Crystal & Symmetry & Case & Method & Theoretical energy gap [eV] \\
\hline
hexagonal BaAu$_{3}$Bi$_{3}$ & P6$_{3}$/m & (0001) face, 4.8 Å film & HSE06 & 0.00 \\